Computed values

Task: estimate the DFT-r2SCAN result for the ordered Ge$_{0.5}$Si$_{0.5}$C(100) surface (#40) (t$_{film}$ = 5.3 Å).
Answer: average nearest-neighbor distance ⟨d$_{NN}$⟩ 1.671 Å, z$_{max}$ − z$_{min}$ of the slab's atomic positions 5.099 Å and shortest nearest-neighbor distance 1.274 Å

Q: What does DFT-PBEsol give for the (110) surface plane of Sr$_3$Mg$_2$Al$_4$ intermetallic (#12) (t$_{film}$ = 8.8 Å)?
A: The average nearest-neighbor distance ⟨d$_{NN}$⟩ is 2.902 Å, the z$_{max}$ − z$_{min}$ of the slab's atomic positions is 7.155 Å and the shortest nearest-neighbor distance is 2.590 Å.

Q: What does DFT-r2SCAN give for the (11$\bar{2}$0) surface plane of Mg$_7$Pd$_2$Ag intermetallic (#156) (t$_{film}$ = 6.9 Å)?
A: The average nearest-neighbor distance ⟨d$_{NN}$⟩ is 2.664 Å and the shortest nearest-neighbor distance is 2.540 Å.

Task: estimate the DFT-PBEsol result for the (110) surface plane of Ti$_2$VFe intermetallic (#123) (t$_{film}$ = 6.2 Å) (remark: doubtful).
Answer: average nearest-neighbor distance ⟨d$_{NN}$⟩ 2.476 Å, z$_{max}$ − z$_{min}$ of the slab's atomic positions 4.223 Å and shortest nearest-neighbor distance 2.370 Å

Task: estimate the DFT-PBEsol result for the (001) surface plane of manganese gallium germanide MnGaGe (#139) (t$_{film}$ = 17.2 Å).
Answer: average nearest-neighbor distance ⟨d$_{NN}$⟩ 2.530 Å, z$_{max}$ − z$_{min}$ of the slab's atomic positions 15.34 Å and shortest nearest-neighbor distance 2.478 Å

Task: estimate the DFT-r2SCAN result for the (100) surface plane of NbRhPtCu intermetallic (#119) (t$_{film}$ = 5.9 Å).
Answer: average nearest-neighbor distance ⟨d$_{NN}$⟩ 2.645 Å, z$_{max}$ − z$_{min}$ of the slab's atomic positions 3.888 Å and shortest nearest-neighbor distance 2.585 Å

Task: estimate the DFT-HSE06 result for the (010) surface of Ga4P3Sb (Cm) (4.0 Å film).
Answer: average nearest-neighbor distance ⟨d$_{NN}$⟩ 2.333 Å, z$_{max}$ − z$_{min}$ of the slab's atomic positions 3.255 Å and shortest nearest-neighbor distance 2.289 Å

Q: What does DFT-r2SCAN give for the (110) surface of SrLaAu3 (Cmcm) (7.9 Å film)?
A: The average nearest-neighbor distance ⟨d$_{NN}$⟩ is 2.929 Å, the z$_{max}$ − z$_{min}$ of the slab's atomic positions is 6.677 Å and the shortest nearest-neighbor distance is 2.756 Å.

Task: estimate the DFT-r2SCAN result for the (11$\bar{2}$0) surface plane of BaPtZnIn intermetallic (#160) (t$_{film}$ = 9.0 Å).
Answer: average nearest-neighbor distance ⟨d$_{NN}$⟩ 2.768 Å, z$_{max}$ − z$_{min}$ of the slab's atomic positions 7.242 Å and shortest nearest-neighbor distance 2.523 Å

Task: estimate the DFT-r2SCAN result for the (10$\bar{1}$1) surface plane of tantalum cobalt silicide TaCo$_6$Si$_6$ (#191) (t$_{film}$ = 3.6 Å).
Answer: average nearest-neighbor distance ⟨d$_{NN}$⟩ 2.218 Å, z$_{max}$ − z$_{min}$ of the slab's atomic positions 4.250 Å and shortest nearest-neighbor distance 2.141 Å

Task: estimate the DFT-HSE06 result for the GeTe$_4$Zn$_2$(101) surface (#121) (t$_{film}$ = 10.6 Å).
Answer: average nearest-neighbor distance ⟨d$_{NN}$⟩ 2.584 Å, z$_{max}$ − z$_{min}$ of the slab's atomic positions 9.652 Å and shortest nearest-neighbor distance 2.544 Å

Q: What does DFT-PBEsol give for a slab model of the (100) surface of Ag$_2$Sn intermetallic (thickness of about 7 Å, with substitution of the outermost Sn by Bi)?
A: The average nearest-neighbor distance ⟨d$_{NN}$⟩ is 2.823 Å, the thickness excluding van der Waals radii is 5.934 Å and the nearest-neighbour distance from a substitution site to the rest of the slab is 2.905 Å.

Task: estimate the DFT-r2SCAN result for the (001) surface plane of Hf$_2$Au$_8$Zn intermetallic (#71) (t$_{film}$ = 6.3 Å).
Answer: average nearest-neighbor distance ⟨d$_{NN}$⟩ 2.720 Å, z$_{max}$ − z$_{min}$ of the slab's atomic positions 4.782 Å and shortest nearest-neighbor distance 2.657 Å

Q: What does DFT-HSE06 give for the S$_5$SeSr$_6$(010) surface (#12) (t$_{film}$ = 19.1 Å)?
A: The average nearest-neighbor distance ⟨d$_{NN}$⟩ is 2.959 Å, the z$_{max}$ − z$_{min}$ of the slab's atomic positions is 17.08 Å and the shortest nearest-neighbor distance is 2.888 Å.

Task: estimate the DFT-r2SCAN result for the (110) surface plane of BaCd$_2$ intermetallic (#74) (t$_{film}$ = 8.8 Å).
Answer: average nearest-neighbor distance ⟨d$_{NN}$⟩ 3.123 Å, z$_{max}$ − z$_{min}$ of the slab's atomic positions 7.795 Å and shortest nearest-neighbor distance 2.929 Å

Q: What does DFT-r2SCAN give for the (10$\bar{1}$0) surface plane of Nb$_3$W$_2$Mo$_4$ intermetallic (#164) (t$_{film}$ = 15.5 Å)?
A: The average nearest-neighbor distance ⟨d$_{NN}$⟩ is 2.678 Å, the z$_{max}$ − z$_{min}$ of the slab's atomic positions is 14.17 Å and the shortest nearest-neighbor distance is 2.477 Å.